compound, symmetry, system, functional, remark, result
BP, F-43m, "Mn on B's site at the B core of the 30° Shockley partial, Burgers vector 1/6⟨112⟩, line along ⟨110⟩, glide plane (111), core structure: glide set, with its core atoms paired along the line, one defect per 12.8 Å of line", HSE06 on r²SCAN geometries, the same calculation in r2SCAN missed its lab check in Si, "binding energy to the dislocation (positive if they attract, Fermi level at mid-gap, charge 0 at the core and -1 in the bulk) 1.80 eV; binding energy to the dislocation (positive if they attract, charge +1) 2.53 eV; binding energy to the dislocation (positive if they attract, charge 0) 1.86 eV"
"AlN(10-10), outermost Al atoms each bonded to one OH, outermost N atoms each bonded to one H", -, "reaction O-H* + Si2Cl6 → O-Si(SiCl3)Cl2* + HCl (first ligand exchange; SiCl3 = trichlorosilyl), surface cell area 0.93 nm²", r²SCAN+rVV10, -, zero-point correction to the activation barrier (from the adsorbed state) 0.01 eV; zero-point correction to the transition-state energy (relative to the separated reactants) 0.03 eV; zero-point correction to the adsorption energy before reaction 0.02 eV; zero-point correction to the reaction energy (from the separated reactants to the separated products) -0.10 eV
Ru(CH2CHCHCH2)(PhEt) adsorbed on Ru(0001) precovered with 1.3 PhEt per nm², -, "1.59 nm² cell, PhEt: ethylbenzene", optB88-vdW//rev-vdW-DF2, "the same calculation in rev-vdW-DF2 missed its lab check on clean surfaces; an adsorbate's ring lies on the surface, and has nearly left its metal; a bond is so stretched that an adsorbate may be little more than its pieces", change in adsorption energy from the clean surface (positive if weaker) 0.77 eV
precursor complex in the gas-phase ligand metathesis of GaF3 with SiH2I2 giving GaF2I and SiH2FI, -, spin multiplicity 1, ωB97X-D3(BJ), -, Si-F distance (bond that the reaction forms) 2.75 Å; Si-F Mayer bond order (bond that the reaction forms) 0.08
Hf at the Σ7 (321)[-111] STGB of bcc Mo, -, solute coverage of one atom per 0.93 nm², DFT (PBEsol), only its sign in r2SCAN was checked against measurements, Rice-Wang change in the work of separation per solute atom (negative if embrittling) (solute left where the cleavage finds it) 0.10 eV
"amorphous multicomponent oxide with In, Ga and Zn cations in a mole ratio of 2:1:3", -, "In atom (bonded to 6 O at 2.10 to 2.39 Å), pristine, quenched model 3", r²SCAN with semicore states, "such values missed their lab check, which had only other elements; a learned potential made the glass", quadrupole coupling C_Q of ¹¹⁵In 153 MHz
3C-silicon carbide, -, "magnesium atom occupying a silicon lattice site (Mg_Si), net spin moment: 3 μB for charge +1, 2 μB for charge 0", HISS, such values missed their lab check, "relaxation energy (charge +1, from the geometry of charge 0) 0.41 eV; Huang Rhys factor (charge +1, from the geometry of charge 0) 6.3; effective phonon energy (charge +1, along the +1/0 configuration coordinate) 58 meV; relaxation energy (charge 0, from the geometry of charge +1) 0.46 eV; Huang Rhys factor (charge 0, from the geometry of charge +1) 6.4; effective phonon energy (charge 0, along the +1/0 configuration coordinate) 66 meV"
α-cristobalite SiO2(101) with 4.9 single silanols per nm², -, "band of the C-N stretch of N bonded to C and Mo (mixed with the rock of CH3 bonded to C; skeletal bend at C bonded to three C and N; the lower in wavenumber of 2 such; one mode per cell) at the reacting site after the step O-H* + Mo(NtBu)2(NMe2)2 → O-Mo(NtBu)2(NMe2)* + HNMe2, 1.6 nm² cell", DFT (PBEsol), the product may have lower forms, mean length of the stretching bonds 1.451 Å
"As monovacancy near the interface of Al2O3-capped, In-terminated InAs(001)", -, "8.2 Å into the InAs from interface 2, the lower cation-terminated (001) face of InAs against Al2O3, at a site bonded to 4 In", DFT (r2SCAN), one site in one model; the same calculation in HSE06 missed its lab check, effective correlation energy U (charge +2) -0.55 eV; effective correlation energy U (charge +1) 0.98 eV; effective correlation energy U (charge 0) -0.16 eV
alpha-aluminium oxide, "R-3c, No. 167", "vacancy-carbon pair (V_Al–C_Al), charge +2, C1 but nearly C3 symmetry, atom: the defect's C, with 3 O as neighbours", DFT (r2SCAN), the ground state's spin is unsure; a nearby empty level may soften the modes too much, "on-site force constant (stiffest axis, with all other atoms held) 73.0 eV/Å²; on-site force constant (middle axis, with all other atoms held) 72.1 eV/Å²; on-site force constant (softest axis, with all other atoms held) 22.5 eV/Å²"
InAlP2 (P-4m2) with 1.56% of the P sites occupied by Ge (3.4×10²⁰ cm⁻³), -, "ordered alloy, neutral dopants in a periodic supercell, undoped r2SCAN lattice parameters, without SOC", LAK on r²SCAN geometries, not checked against measurements, shift of the valence band edge on doping (aligned at the host's cores) 0.051 eV; spectral weight kept by the valence band edge 80 %; share of the valence band edge on Ge 7.0 %; spin splitting of the valence band edge (minority minus majority) -0.077 eV; shift of the conduction band edge on doping (aligned at the host's cores) 0.009 eV; spectral weight kept by the conduction band edge 99 %
IGZO (InGaZnO4), "P2/m, No. 10", "osmium atom occupying a gallium lattice site (Os_Ga), Ga and Zn ordered in rows, charge 0, spin 3/2, about Cs symmetry, nucleus: Ga with 5 O at 1.84 to 2.24 Å, 3.44 Å from the atom with the most spin, mean of 2 alike", PBEsol on HSE06 geometries, -, quadrupole coupling eQVzz/h of ⁶⁹Ga 14.4 MHz; net spin on the atom (in its Voronoi cell) 0.018 electrons
"amorphous multicomponent oxide with In, Ga and Zn cations in a mole ratio of 2:1:1", -, "In atom (bonded to 6 O; 3.38 Å from the defect) at an O vacancy (charge +2; the missing O was bonded to 2 In and 1 Ga; nearest metals In at 2.0 Å, In at 2.3 Å, Ga at 2.5 Å, In at 3.1 Å and In at 3.4 Å)", DFT (r2SCAN), "such values missed their lab check, which had only other elements; a learned potential made the glass; includes a lasting rearrangement of the glass", quadrupole coupling C_Q of ¹¹⁵In 174 MHz; field-gradient asymmetry η 0.83
C, Fd-3m, "Be on C's site next to interstitial H, charge 0, spin 1/2, about Cs symmetry, nucleus: C with 3 C at 1.50 to 1.51 Å, 1 H at 1.65 Å and 1 Be at 1.80 Å, with the most spin", hybrid DFT (HSE06), probably depends on the cell's size, principal ¹³C hyperfine value (smallest in size) 25.5 MHz; principal ¹³C hyperfine value (middle in size) 25.6 MHz; principal ¹³C hyperfine value (largest in size) 132 MHz; core-polarization part of the isotropic ¹³C hyperfine coupling -40.4 MHz
an N vacancy with added H near the interface of Si3N4 on the polar faces of Al0.25Ga0.75N, -, "1.4 Å into the amorphous Si3N4 from interface 2, the N face, (000-1), of Al0.25Ga0.75N against Si3N4", DFT (r2SCAN), one site in one model; the passivant doesn't stay bonded at the defect; its depth differs with its charge; this method missed its lab check, N-H bond length (charge state +2) 1.028 Å; harmonic N-H stretch wavenumber (charge state +2) 3325 cm-1; anharmonic N-H stretch wavenumber (charge state +2) 3155 cm-1; harmonic N-D stretch wavenumber (charge state +2) 2430 cm-1; anharmonic N-D stretch wavenumber (charge state +2) 2338 cm-1
product complex of the gas-phase ligand exchange Cu(hfac)(cod) + AlH3 → CuH(cod) + AlH2(hfac), -, "singlet; cod: 1,5-cyclooctadiene, hfac: hexafluoroacetylacetonate", ωB97X-D3(BJ), -, Al-O distance (bond that the reaction forms) 1.88 Å; Al-O Mayer bond order (bond that the reaction forms) 1.14
"aqueous cleavage of the Si-C bond of Si(OH)3-CH2F (a cluster model of a low-k film, as made or after a plasma) by water", -, "model with 3 extra explicit waters, reacting associatively in pure water", ωB97M-V/SMD//B3LYP-D4, this method missed its lab check; the change with temperature is unreliable, "Gibbs energy barrier at 80 °C (largest rise from the reactants or any minimum reached first) 187.6 kJ/mol; log10 of the Eyring rate per bond in s⁻¹ (80 °C, in pure water) -14.9; Gibbs energy barrier at 160 °C (largest rise from the reactants or any minimum reached first) 202.6 kJ/mol; log10 of the Eyring rate per bond in s⁻¹ (160 °C, in pure water) -11.5"
"ZrHI3* → ZrI3* + H* on D0₂₃-ZrAl3(110), Al-terminated", -, -, rev-vdW-DF2, this method puts whole depositions too far uphill, reaction energy (each species adsorbed separately) 0.46 eV
clean Rh(111), -, "band of the rock of CH3 bonded to C (mixed with the twist of CH2 bonded to C and Zn; the 3rd highest in wavenumber of 4 such; 3 modes per cell) at the reacting site after the step ZnEt2 → ZnEt* + Et*, 1.0 nm² supercell", r²SCAN+rVV10, the product may have lower forms, share of the named motion in the band 55 %
m-hafnium dioxide, -, "niobium-carbon pair (Nb_Hf–C_O), charge 0, spin 1/2, on the O site with 4 Hf at a mean 2.20 Å, about C1 symmetry, nucleus: Nb with 6 O at 1.95 to 2.30 Å and 1 C at 2.00 Å, part of the defect, 2.0 Å from the atom with the most spin", PBEsol on HSE06 geometries, transition-metal guests' couplings missed their lab check; this charge is never the stable one, isotropic ⁹³Nb hyperfine coupling a -29.2 MHz; axial ⁹³Nb hyperfine coupling b (A∥ = a + 2b) 6.19 MHz
HZO (HfZrO4), "Pc, No. 7", "vacancy-magnesium pair (V_O–Mg_Hf), O site, 2 Hf + 1 Zr neighbours at a mean 2.11 Å, net moment 0 μB at charge 0 and 1 μB at charge -1", DD-r²SCAN, the host also self-traps holes; such values missed their lab check, vertical emission energy if radiative (hole capture at charge -1) 3.59 eV; vertical photoionization energy (hole release from charge 0) 5.89 eV
Pca2₁ ZrO2 with 3.12% La on cation sites and 1.56% H on anion sites, -, "cell and ions relaxed to zero stress, single Zr31LaO63H SQS cell, single-domain state, 1 along the long axis, 3 along P measured from the fluorite phase", hybrid DFT (HSE06), not checked against measurements, "piezoelectric constant d33 -1.7 pm/V; piezoelectric constant d31 -4.6 pm/V; piezoelectric constant d32 -2.4 pm/V; piezoelectric constant d15 -4.3 pm/V; piezoelectric constant d24 6.8 pm/V; piezoelectric constant d33,f of a clamped film (along c) -3.66 pm/V"
bare wurtzite ZnO(10-10), -, "band of the antisymmetric Hf-O stretch of O bonded to Hf and three Zn (mixed with the Zn-O stretch of O bonded to Hf and three Zn; one mode per cell) at the reacting site after the step HfCl4 → HfCl3* + Cl*, 1.3 nm² cell", r²SCAN+rVV10, "not checked against measurements; the product may have lower forms; less sure, as it couples to atoms that were held", "infrared intensity (per cell, field normal to the surface) 0.6 km/mol"
amorphous GaZnO_x (Ga/Zn = 1/1), -, "O atom (bonded to 2 Ga and 1 Zn; 4.00 Å from the defect) at interstitial H (charge -1; as H on metal; nearest metals Ga at 1.5 Å, Zn at 2.1 Å, Ga at 2.7 Å, Zn at 2.9 Å and Ga at 3.1 Å)", HSE06 on r²SCAN geometries, such values missed their lab check; a learned potential made the glass; usually not the lowest form at this charge; includes a lasting rearrangement of the glass, quadrupole coupling C_Q of ¹⁷O 5.68 MHz